Computed values

When O on N's site in a stack of monoclinic HfO2(010) between TiN(001) electrodes with 3.7 more O per nm² (4.2 Å inside the electrode from interface 1, at a site bonded to 6 Ti, 9.4×10¹³ per cm²) is calculated with LAK (remark: one site in one model), the net atomic charge of O from Bader analysis is -1.49 e.

We ran LAK on interstitial O in a stack of monoclinic HfO₂(001) sandwiched between TaN(001) electrodes (3.4 Å inside the electrode from interface 1, 7.5×10¹³ per cm²) (remark: one site in one model; unstable Bader basins) and found that its net atomic charge of O from Bader analysis is -1.32 e.

We ran LAK on O on N's site in a stack of monoclinic ZrO2(010) between TiN(001) electrodes with 5.5 more O per nm² (4.3 Å inside the electrode from interface 1, at a site bonded to 6 Ti, 9.2×10¹³ per cm²) (remark: one site in one model) and found that its net atomic charge of O from Bader analysis is -1.48 e.